First-principles data

ordered AlAs0.5P0.5 (R-3m) by DFT (PBEsol) => density 3.906 g/cm³, mean distance to the nearest neighbour 2.547 Å, lattice constant a 3.605 Å, lattice constant c 18.11 Å, mean distance from the As site to its 6 nearest neighbours 2.623 Å
ordered PbTe0.25S0.75 (Pm-3m) by DFT (PBEsol) => density 7.884 g/cm³, mean distance to the nearest neighbour 3.026 Å, lattice constant a 6.052 Å, mean distance from Te to its 6 nearest neighbours 3.026 Å, mean distance from S to its 6 nearest neighbours 3.026 Å
TaMo5Pt2 (P-4m2) by DFT (r2SCAN) => density 13.80 g/cm³, mean distance to the nearest neighbour 2.559 Å, lattice constant a 4.995 Å, lattice constant c 5.067 Å, mean distance from the Ta site to its 14 nearest neighbours 2.921 Å
Al, uniaxial strain ∥ [001]: +1% by DFT (PBEsol) => density 2.761 g/cm³, mean distance to the nearest neighbour 2.830 Å, shortest distance from Al to its first shell of neighbours 2.830 Å, longest distance from Al to its first shell of neighbours 2.848 Å, mean transverse strain -0.302 % [experiment: unstrained Al (fcc, Fm-3m): density = 2.69 g/cm³ (293 K)]